Simulation summary

We ran PBEsol on r²SCAN+rVV10 geometries on a polar orthorhombic Hf0.5Zr0.5O2(111) thin film (space group Pca2_1) with platinum (111) top and bottom electrodes shorted together (6 cation planes thick, ordered alloy, fcc Pt strained to fit the film, abrupt single-domain model, polarization counted from cubic fluorite, with 1/2 O removed and 1/2 N added for each outermost cation at its top interface, polarized toward the top interface) (remark: not checked against measurements; an electrode reconstructed; an electrode reconstructed in the reference capacitor) and found that its shift of the top interface's electron barrier from the stoichiometric interface's is -0.20 eV.